Calculated properties

With HSE06 (partly with r2SCAN force constants) + T-matrix and Boltzmann transport, we obtain for Mo at the In position in zinc-blende indium phosphide (space group F-43m, No. 216) (1 × 10^20 defects per cm^3, each with charge +1 and 2 unpaired electrons, no phonon scattering by free carriers) (remark: the same calculation in r2SCAN missed its lab check on dopants that give free carriers; the defect's scattering is probably a little low; leaves out scattering by the defect's spin or reorientation) a LTC at 300 K with a 20 nm boundary MFP of 4.26 W/m-K, a LTC at 300 K with a 100 nm boundary MFP of 10.3 W/m-K and a LTC at 300 K with a 1000 nm boundary MFP of 23.4 W/m-K.
Calculations on O at an interstitial site in cubic boron arsenide (space group F-43m, No. 216) (defect conc. 1E20/cm³, charge 0) with HSE06 (partly with r2SCAN force constants) + T-matrix and Boltzmann transport (remark: the same calculation in r2SCAN missed its lab check; from a small supercell, whose images affect the defect strongly; rough, as an atom is too loosely held to be harmonic) yield a LTC at 300 K with a 20 nm boundary MFP of 20.6 W/m-K, a LTC at 300 K with a 100 nm boundary MFP of 60.9 W/m-K and a LTC at 300 K with a 1000 nm boundary MFP of 138 W/m-K.
Calculations on K at the Al position in alpha-alumina (space group R-3c, No. 167) (defect charge -2, K in a relaxed off-site position, scattering by free carriers excluded, 1e20 defects per cm³, mean over crystal directions) with HSE06 (partly with r2SCAN force constants) + T-matrix and Boltzmann transport (remark: the same calculation in r2SCAN missed its lab check on dopants that give free carriers; the defect's scattering is probably a little low) yield a lattice thermal conductivity κ_L at 300 K including only the force-constant perturbation of the defect of 28.9 W/m-K.
With PBEsol (partly with r2SCAN force constants) + T-matrix and Boltzmann transport, we obtain for Zn at the Al position in cubic aluminum antimonide (charge state -1, free-carrier scattering neglected) (remark: the same calculation in r2SCAN missed its lab check on dopants that give free carriers; the defect's scattering is probably a little low) a lattice contribution to the thermal conductivity at 300 K with 1 × 10¹⁷ defects per cm³ of 40.8 W/m-K, a lattice thermal conductivity at 300 K for a defect concentration of 1 × 10¹⁸ cm⁻³ of 40.6 W/m-K, a phononic thermal conductivity at 300 K with 1 × 10¹⁹ defects per cubic centimetre of 39.1 W/m-K, a κ_L at 300 K with 1 × 10²⁰ defects/cm³ of 30.8 W/m-K and a 300 K lattice thermal conductivity at a defect density of 1E21 cm-3 of 16.3 W/m-K.
With HSE06 (partly with r2SCAN force constants) + T-matrix and Boltzmann transport, we obtain for Mn at the C position in 4H-silicon carbide (4H structure, C(k) site, net charge +2, spin 2S = 3, Mn off-site as in an interstitial–vacancy complex, free-carrier scattering omitted, isotropic average) (remark: the same calculation in r2SCAN missed its lab check on dopants that give free carriers; the defect's scattering is probably a little low; leaves out scattering by the defect's spin or reorientation; from a small supercell, whose images affect the defect strongly) a lattice contribution to the thermal conductivity at 300 K with 1 × 10¹⁷ defects per cm³ of 468 W/m-K, a lattice thermal conductivity at 300 K for a defect concentration of 1 × 10¹⁸ cm⁻³ of 438 W/m-K, a phononic thermal conductivity at 300 K with 1 × 10¹⁹ defects per cubic centimetre of 314 W/m-K and a κ_L at 300 K with 1 × 10²⁰ defects/cm³ of 151 W/m-K.
Calculations on Mo at the In position in c-indium oxide (1 × 10²⁰ cm⁻³ defects in the +3 charge state on C2 indium sites, excluding phonon scattering by free carriers) with r2SCAN + T-matrix and Boltzmann transport (remark: this method missed its lab check on dopants that give free carriers; the defect's scattering is probably a little low) yield a lattice thermal conductivity κ_L at 300 K including only the force-constant perturbation of the defect of 10.9 W/m-K.
Calculations on As at the Ga position in rhombohedral indium gallium zinc oxide (ZnInGaO4) (space group R3m, No. 160) (ordered host, 1×10²⁰ defects per cm³ in charge state +2, excluding free-carrier scattering) with HSE06 (partly with r2SCAN force constants) + T-matrix and Boltzmann transport (remark: the same calculation in r2SCAN missed its lab check on dopants that give free carriers; the defect's scattering is probably a little low; the real, disordered material conducts heat much less well) yield a κ_lat perpendicular to c at 300 K of 24.8 W/m-K and a κ_L ∥ c at 300 K of 18.5 W/m-K.
With PBEsol (partly with r2SCAN force constants) + T-matrix and Boltzmann transport, we obtain for Be at the Ga position in zinc-blende gallium arsenide (N_defect = 1e20 cm^-3, charge state -1, free-carrier scattering omitted) (remark: the same calculation in r2SCAN missed its lab check on dopants that give free carriers; the defect's scattering is probably a little low) a LTC at 300 K with a 20 nm boundary MFP of 5.29 W/m-K, a LTC at 300 K with a 100 nm boundary MFP of 10.9 W/m-K and a LTC at 300 K with a 1000 nm boundary MFP of 20.3 W/m-K.
With r2SCAN + T-matrix and Boltzmann transport, we obtain for the phosphorus monovacancy (V_P) in 3C-gallium phosphide (N_defect = 1e20 cm^-3, charge state +1, free-carrier scattering omitted) (remark: this method missed its lab check on dopants that give free carriers; the defect's scattering is probably a little low; a lower structure may have been missed; this charge state may not be the stable one; rough, as an atom is too loosely held to be harmonic) a LTC at 300 K with a 20 nm boundary MFP of 5.80 W/m-K, a LTC at 300 K with a 100 nm boundary MFP of 10.6 W/m-K and a LTC at 300 K with a 1000 nm boundary MFP of 14.7 W/m-K.
With PBEsol (partly with r2SCAN force constants) + T-matrix and Boltzmann transport, we obtain for Mo at an interstitial site in cubic diamond (carbon) (defect conc. 1E20/cm³, charge 0) (remark: the same calculation in r2SCAN missed its lab check; from a small supercell, whose images affect the defect strongly) a LTC at 300 K with a 20 nm boundary MFP of 57.6 W/m-K, a LTC at 300 K with a 100 nm boundary MFP of 137 W/m-K and a LTC at 300 K with a 1000 nm boundary MFP of 229 W/m-K.
Calculations on Pb at the Al position in w-aluminum nitride (charge state +1, free-carrier scattering neglected, defect concentration 1 × 10²⁰ cm⁻³, directionally averaged) with HSE06 (partly with r2SCAN force constants) + T-matrix and Boltzmann transport (remark: the same calculation in r2SCAN missed its lab check on dopants that give free carriers; the defect's scattering is probably a little low; from a small supercell, whose images affect the defect strongly) yield a LTC at 300 K with a 20 nm boundary MFP of 29.3 W/m-K, a LTC at 300 K with a 100 nm boundary MFP of 60.0 W/m-K and a LTC at 300 K with a 1000 nm boundary MFP of 87.2 W/m-K.
With HSE06 (partly with r2SCAN force constants) + T-matrix and Boltzmann transport, we obtain for Sb at the Ga position in monoclinic gallium oxide (defect of charge +2 on the octahedral gallium site, ignoring scattering by free electrons and holes, mean over crystal directions) (remark: the same calculation in r2SCAN missed its lab check on dopants that give free carriers; the defect's scattering is probably a little low) a lattice contribution to the thermal conductivity at 300 K with 1 × 10¹⁷ defects per cm³ of 16.2 W/m-K, a lattice thermal conductivity at 300 K for a defect concentration of 1 × 10¹⁸ cm⁻³ of 16.2 W/m-K, a phononic thermal conductivity at 300 K with 1 × 10¹⁹ defects per cubic centimetre of 16.1 W/m-K, a κ_L at 300 K with 1 × 10²⁰ defects/cm³ of 14.9 W/m-K and a 300 K lattice thermal conductivity at a defect density of 1E21 cm-3 of 10.2 W/m-K.
With r2SCAN + T-matrix and Boltzmann transport, we obtain for P on Ga's site in wurtzite GaN (space group P63mc) (charge +2, no free-carrier scattering, averaged over directions) (remark: this method missed its lab check on dopants that give free carriers; the defect's scattering is probably a little low) a lattice contribution to the thermal conductivity at 300 K with 1 × 10¹⁷ defects per cm³ of 240 W/m-K, a lattice thermal conductivity at 300 K for a defect concentration of 1 × 10¹⁸ cm⁻³ of 237 W/m-K, a phononic thermal conductivity at 300 K with 1 × 10¹⁹ defects per cubic centimetre of 214 W/m-K, a κ_L at 300 K with 1 × 10²⁰ defects/cm³ of 147 W/m-K and a 300 K lattice thermal conductivity at a defect density of 1E21 cm-3 of 71.7 W/m-K.
With r2SCAN + T-matrix and Boltzmann transport, we obtain for Cu at the Al position in zinc-blende aluminum arsenide (space group F-43m, No. 216) (charge state -2, free-carrier scattering neglected) (remark: this method missed its lab check on dopants that give free carriers; the defect's scattering is probably a little low) a lattice contribution to the thermal conductivity at 300 K with 1 × 10¹⁷ defects per cm³ of 100 W/m-K, a lattice thermal conductivity at 300 K for a defect concentration of 1 × 10¹⁸ cm⁻³ of 97.5 W/m-K, a phononic thermal conductivity at 300 K with 1 × 10¹⁹ defects per cubic centimetre of 80.1 W/m-K, a κ_L at 300 K with 1 × 10²⁰ defects/cm³ of 41.8 W/m-K and a 300 K lattice thermal conductivity at a defect density of 1E21 cm-3 of 17.4 W/m-K.
With PBEsol (partly with r2SCAN force constants) + T-matrix and Boltzmann transport, we obtain for As at the B position in cubic boron nitride (BN) (space group F-43m, No. 216) (q = +1, 1 unpaired spin, defect density 1e20 cm⁻³, without phonon-carrier scattering) (remark: the same calculation in r2SCAN missed its lab check on dopants that give free carriers; the defect's scattering is probably a little low; leaves out scattering by the defect's spin or reorientation; from a small supercell, whose images affect the defect strongly) a lattice thermal conductivity κ_L at 300 K including only the force-constant perturbation of the defect of 465 W/m-K.
Calculations on Ni at an interstitial site in germanium-I (electrically neutral) with PBEsol (partly with r2SCAN force constants) + T-matrix and Boltzmann transport (remark: the same calculation in r2SCAN missed its lab check; the host's gap nearly or wholly closes in this functional; rough, as an atom is too loosely held to be harmonic; sensitive to a small gap between the defect's levels) yield a lattice contribution to the thermal conductivity at 300 K with 1 × 10¹⁷ defects per cm³ of 49.9 W/m-K, a lattice thermal conductivity at 300 K for a defect concentration of 1 × 10¹⁸ cm⁻³ of 49.5 W/m-K, a phononic thermal conductivity at 300 K with 1 × 10¹⁹ defects per cubic centimetre of 46.7 W/m-K, a κ_L at 300 K with 1 × 10²⁰ defects/cm³ of 35.0 W/m-K and a 300 K lattice thermal conductivity at a defect density of 1E21 cm-3 of 18.4 W/m-K.
With HSE06 (partly with r2SCAN force constants) + T-matrix and Boltzmann transport, we obtain for Nb at the Sn position in rutile tin dioxide (N_defect = 1e20 cm^-3, charge state +1, free-carrier scattering omitted) (remark: the same calculation in r2SCAN missed its lab check on dopants that give free carriers; the defect's scattering is probably a little low; the change in the bonds probably reaches beyond the atoms calculated) a κ_lat perpendicular to c at 300 K of 35.8 W/m-K and a κ_L ∥ c at 300 K of 52.5 W/m-K.
With HSE06 (partly with r2SCAN force constants) + T-matrix and Boltzmann transport, we obtain for Ti on Zn's site in wurtzite ZnO (space group P63mc) (charge +2, no free-carrier scattering, 1e20 defects/cm³) (remark: the same calculation in r2SCAN missed its lab check on dopants that give free carriers; the defect's scattering is probably a little low) a κ_lat perpendicular to c at 300 K of 41.4 W/m-K and a κ_L ∥ c at 300 K of 41.2 W/m-K.
Calculations on Zn on Si's site in diamond cubic Si (space group Fd-3m) (charge -2, no free-carrier scattering, 1e20 defects/cm³) with r2SCAN + T-matrix and Boltzmann transport (remark: this method missed its lab check on dopants that give free carriers) yield a LTC at 300 K with a 20 nm boundary MFP of 13.3 W/m-K, a LTC at 300 K with a 100 nm boundary MFP of 25.9 W/m-K and a LTC at 300 K with a 1000 nm boundary MFP of 43.3 W/m-K.
Calculations on Cr at the B position in zinc-blende boron phosphide (neutral defect with 3 unpaired electrons, concentration 1 × 10²⁰ cm⁻³) with HSE06 (partly with r2SCAN force constants) + T-matrix and Boltzmann transport (remark: the same calculation in r2SCAN missed its lab check; leaves out scattering by the defect's spin or reorientation; rough, as its electronic state depends on the k-points; rough, as an atom is too loosely held to be harmonic) yield a lattice thermal conductivity κ_L at 300 K in the mass-only approximation for defect scattering of 233 W/m-K and a lattice thermal conductivity κ_L at 300 K including only the force-constant perturbation of the defect of 89.9 W/m-K.
With PBEsol (partly with r2SCAN force constants) + T-matrix and Boltzmann transport, we obtain for As at the Hf position in monoclinic hafnium oxide (space group P21/c, No. 14) (charge state -1, free-carrier scattering neglected, defect concentration 1 × 10²⁰ cm⁻³, directionally averaged) (remark: the same calculation in r2SCAN missed its lab check on dopants that give free carriers; the host's anharmonic force constants fit less well than usual) a lattice thermal conductivity κ_L at 300 K in the mass-only approximation for defect scattering of 12.6 W/m-K.
Calculations on Y at the Si position in β-silicon nitride (charge state -1, free-carrier scattering neglected, defect concentration 1 × 10²⁰ cm⁻³, directionally averaged) with HSE06 (partly with r2SCAN force constants) + T-matrix and Boltzmann transport (remark: the same calculation in r2SCAN missed its lab check on dopants that give free carriers; this method makes the pure crystal's conductivity far too high) yield a lattice thermal conductivity κ_L at 300 K in the mass-only approximation for defect scattering of 105 W/m-K.
With HSE06 (partly with r2SCAN force constants) + T-matrix and Boltzmann transport, we obtain for Ge on In's site in wurtzite InN (space group P63mc) (charge +1, no free-carrier scattering, 1e20 defects/cm³, averaged over directions) (remark: the same calculation in r2SCAN missed its lab check on dopants that give free carriers; the defect's scattering is probably a little low) a lattice thermal conductivity κ_L at 300 K including only the force-constant perturbation of the defect of 88.1 W/m-K.